{"formula": "ordered Ba3Sn0.5Si0.5O5", "sg": "I-42m", "xc": "rigid-ion Morse (force field)", "remark": "without LO-TO splitting", "top zone-centre optical mode [cm^-1]": 847}
{"formula": "ordered In0.2Al0.8N", "sg": "R3m", "xc": "DFT-PBEsol", "remark": "without LO-TO splitting", "top zone-centre optical mode [cm^-1]": 840}
{"formula": "4H-GeC", "case": "+1% biaxial strain in the (0001) plane", "xc": "GFN1-xTB (tight binding)", "remark": "without LO-TO splitting", "top zone-centre optical mode [cm^-1]": 680}
{"formula": "InGaSeTe", "sg": "P-6m2", "xc": "PET-OMat-S+D3(BJ) (machine-learned potential)", "remark": "without LO-TO splitting", "top zone-centre optical mode [cm^-1]": 279}